First-principles data

PBEsol run on CaRu₂Zn₂B (P4/mmm), neutral B-site vacancy (VB), supercell of 24 atoms finished: density of electronic states g(E) within roughly 0.4 eV on either side of the Fermi level = 0.819 states/eV per atom
r2SCAN run on rock-salt NbC (Fm3̄m), C-site P (PC), site fraction 1/16 finished: density of electronic states g(E) within roughly 0.4 eV on either side of the Fermi level = 0.327 states/eV per atom
r2SCAN+D3(BJ) run on Au2Ag5Al (Pbam), neutral Al-on-Ag antisite (site 1 of 3), 32-atom cell, from the pure elements finished: E_form = -0.16 eV
r2SCAN run on Mg₄SeTe₃ (R3m), Se-site Bi (BiSe), site fraction 1/4 finished: unit-cell edge length a = 4.528 Å, c-axis length = 43.81 Å, average bond length at the dopant site (4 nearest neighbors) = 2.873 Å, per-atom volume change ΔV/V0 = 2.153 %